{"compound": "glassy Ge–Si–Se–S (39 at.% Ge, 10 at.% Si, 19.4 at.% Se and 31.6 at.% S)", "method": "DFT-HSE06", "remark": "a learned potential made the glass", "theoretical energy gap excluding band tails [eV]": 2.00}
{"compound": "amorphous As33Ga12Se31Te24", "method": "r²SCAN with HSE06's shift", "remark": "a learned potential made the glass", "refractive index (1550 nm)": 3.695}
{"compound": "glassy InSnSiOx (In:Sn:Si = 54:40:6)", "method": "DFT-r2SCAN", "remark": "a learned potential made the glass", "total dielectric constant (electronic + ionic)": 14.5}
{"compound": "glassy Sn-Zn-In-O (cation ratio Sn:Zn:In = 51:35:14)", "method": "r²SCAN+rVV10", "remark": "a learned potential made the glass", "mass density [g/cm3]": 6.384, "Young's modulus E [GPa]": 119, "average cation coordination": 5.36, "average distance between bonded atoms [angstrom]": 2.062, "ΔE_f [eV/atom]": -1.71}
{"compound": "melt-quenched amorphous Co–Fe–B (65 at.% Co, 21 at.% Fe and 14 at.% B)", "method": "DFT-r2SCAN", "remark": "a learned potential made the glass", "mass density [g/cm3]": 8.249, "average number of nearest neighbors per atom": 12.3, "average distance between bonded atoms [angstrom]": 2.454, "ΔE_f [eV/atom]": 0.0332}
{"compound": "amorphous Ge15Te85", "method": "DFT-HSE06", "remark": "a learned potential made the glass", "theoretical energy gap excluding band tails [eV]": 1.22}
{"compound": "melt-quenched amorphous Co–Fe–B (52 at.% Co, 28 at.% Fe and 20 at.% B)", "method": "DFT-r2SCAN", "remark": "a learned potential made the glass", "mass density [g/cm3]": 7.990, "average number of nearest neighbors per atom": 12.3, "average distance between bonded atoms [angstrom]": 2.430, "ΔE_f [eV/atom]": 0.00529}
{"compound": "glassy SnGeInOx (Sn:Ge:In = 75:17:8)", "method": "r²SCAN+rVV10", "remark": "a learned potential made the glass", "mass density [g/cm3]": 6.280, "Young's modulus E [GPa]": 114, "average cation coordination": 5.69, "average distance between bonded atoms [angstrom]": 2.042, "ΔE_f [eV/atom]": -1.73}
{"compound": "glassy AlCaSiOx (Al:Ca:Si = 55:26:19)", "method": "DFT-r2SCAN", "remark": "a learned potential made the glass", "total dielectric constant (electronic + ionic)": 8.67}
{"compound": "glassy TaYTiOx (Ta:Y:Ti = 59:35:6)", "method": "r²SCAN with HSE06's shift", "remark": "a learned potential made the glass", "theoretical E_g (Tauc) [eV]": 4.70, "refractive index (633 nm)": 2.093}
{"compound": "glassy Si-Al-O-N (cation ratio Si:Al = 79:21, N/(N+O) = 0.62)", "method": "DFT-r2SCAN", "remark": "a learned potential made the glass", "total dielectric constant (electronic + ionic)": 7.60}
{"compound": "glassy SnGaInSiOx (Sn:Ga:In:Si = 39:30:26:5)", "method": "DFT-r2SCAN", "remark": "a learned potential made the glass", "total dielectric constant (electronic + ionic)": 13.8}
{"compound": "amorphous Sn56Zn37In7 oxide", "method": "r²SCAN+rVV10", "remark": "a learned potential made the glass", "mass density [g/cm3]": 6.384, "Young's modulus E [GPa]": 119, "average cation coordination": 5.39, "average distance between bonded atoms [angstrom]": 2.054, "ΔE_f [eV/atom]": -1.72}
{"compound": "glassy SiYPOx (Si:Y:P = 51:37:12)", "method": "r²SCAN with HSE06's shift", "remark": "a learned potential made the glass", "theoretical E_g (Tauc) [eV]": 6.63, "refractive index (633 nm)": 1.675}
{"compound": "amorphous Sb28Si20Te30Se22", "method": "r²SCAN with HSE06's shift", "remark": "a learned potential made the glass", "refractive index (1550 nm)": 3.525}
{"compound": "glassy aluminum yttrium oxide (Y/(Al+Y) = 0.39)", "method": "r²SCAN with HSE06's shift", "remark": "a learned potential made the glass", "theoretical E_g (Tauc) [eV]": 5.76, "refractive index (633 nm)": 1.807}